formula & case & theory & result \\
\hline
gas-phase TS for protolytic formation of SiHCl$_2$NHC(CH$_3$)$_3$ from SiHCl$_3$ and (CH$_3$)$_3$CNH$_2$ with release of HCl & singlet path & ωB97X-D3(BJ) & Si-Cl distance (breaking bond) 3.00 Å; Si-Cl Mayer bond order (breaking bond) 0.24; H-N distance (breaking bond) 1.10 Å; H-N Mayer bond order (breaking bond) 0.69; Si-N distance (forming bond) 1.82 Å; Si-N Mayer bond order (forming bond) 0.89 \\
transition structure for RuH$_2$(SiH$_2$Cl)Cl(PF$_3$)$_3$ formation from RuH$_2$(PF$_3$)$_3$ and SiH$_2$Cl$_2$ by gas-phase oxidative addition & singlet path & ωB97X-D3(BJ) & Si-Cl distance (breaking bond) 2.21 Å; Si-Cl Mayer bond order (breaking bond) 0.78; Ru-Si distance (forming bond) 2.77 Å; Ru-Si Mayer bond order (forming bond) 0.32; Ru-Cl distance (forming bond) 2.42 Å; Ru-Cl Mayer bond order (forming bond) 0.55 \\